r2SCAN gives an O atom (bonded to 1 Ga and 2 Zn; to 1 In, 1 Ga and 2 Zn without the defect; 2.96 Å from the defect) at interstitial H (charge -1; as H on metal; nearest metals Zn at 1.6 Å, Zn at 1.7 Å, Zn at 2.9 Å, In at 2.9 Å and Ga at 3.0 Å) in a-InGaZnO (In:Ga:Zn = 5:1:3) (remark: such values missed their lab check; a learned potential made the glass; usually not the lowest form at this charge) a quadrupole coupling C_Q of ¹⁷O of -2.30 MHz and a field-gradient asymmetry η of 0.43.
HSE06 on r2SCAN geometries gives an In atom (bonded to 6 O; 3.88 Å from the defect) at an O vacancy (charge 0; the missing O was bonded to 4 In; nearest metals In at 2.1 Å, In at 2.2 Å, In at 2.6 Å, In at 2.7 Å and Zn at 3.3 Å) in amorphous In-Zn oxide (In:Zn = 5:1) (remark: such values missed their lab check, which had only other elements; a learned potential made the glass; the structure isn't a minimum in HSE06) a quadrupole coupling C_Q of ¹¹⁵In of 162 MHz.
HSEsol predicts that the point defect Y_{Si} in diamond cubic Si (in its lowest form at each charge) has a lowest principal value of the elastic dipole (positive if it expands the crystal) (charge 0) of 3.0 eV, a middle principal value of the elastic dipole (positive if it expands the crystal) (charge 0) of 4.7 eV and a highest principal value of the elastic dipole (positive if it expands the crystal) (charge 0) of 9.2 eV.
HSE06 gives D023-ZrGa₃ (I4/mmm) (r2SCAN structure) a mean Fermi velocity of 10.1 ×10⁵ m/s.
transition-state theory on rev-vdW-DF2//r2SCAN+rVV10 predicts that the reaction [C6H5N]H* + Ru(EtCp)(NC4H4) → [C6H5N]Ru(NC4H4)* + EtCpH (Ru(EtCp)(NC4H4) = (ethylcyclopentadienyl)(pyrrolyl)ruthenium) at a full inhibitor layer of aniline (bound by aniline → C6H6N* + ½ H2; 1.9 per nm²) on bare Ru(0001) slab (1.57 nm² cell, gas at 10 Pa) (remark: not checked against measurements; a higher saddle may lie on the way; other bonds change too; with estimated vibrations) has a log10 of the net rate per site in s⁻¹, ignoring competing reactions (150 °C) of -7.8, a log10 of the net rate per site in s⁻¹, ignoring competing reactions (250 °C) of -3.8 and a log10 of the net rate per site in s⁻¹, ignoring competing reactions (350 °C) of -2.1.
TASK on r2SCAN+rVV10 geometries predicts that a shorted capacitor of tetragonal (P4mm) BaTiO3 (001) between Pt(001) electrodes (17 cation planes thick, ending in TiO2, at -1% biaxial strain, fcc Pt strained to fit the film, abrupt single-domain model) (remark: the same calculation in r2SCAN+rVV10 missed its lab check; sensitive to the k-mesh; carriers spilled into the film in r2SCAN+rVV10, so barriers and fields reflect a pinned band edge, not the interface; includes any change in the interface's bonding) has a change in the electron barrier on polarization switching (pointing away from the electrode minus toward it) of 0.92 eV.
r2SCAN predicts that a Zn atom (bonded to 3 O and 1 H; to 4 O without the defect; 1.98 Å from the defect) at an O vacancy holding one H (charge +1; as H on metal; the missing O was bonded to 2 Ga and 1 Zn; nearest metals Ga at 1.8 Å, Zn at 2.0 Å, Ga at 2.7 Å, Zn at 3.1 Å and Zn at 3.6 Å) in low-density a-InGaZnO₄ model with ρ = 5.24 g·cm⁻³ (remark: not checked against measurements; a learned potential made the glass; without the cell's charged background, about 0.2 eV higher per unit of positive charge; with the core hole its sign may differ) has an initial-state Zn 1s binding-energy shift (relative to its element's mean in the defect-free film) of 0.36 eV and an initial-state Zn 1s binding-energy shift (relative to the same atom without the defect) of 0.49 eV.
RPBE//r2SCAN+rVV10 gives the ligand transfer F* + Si(CH3)4 → CH3* + SiF(CH3)3, which hands CH3 to a top Al atom (originally bonded to 6 F) on α-AlF3(01-12) at its sixfold site (1.92 nm² cell) (remark: not checked against measurements; the product has a lower form) a reaction energy (from the separated reactants to the separated products) of 2.09 eV and a desorption energy of the gaseous product of 0.39 eV.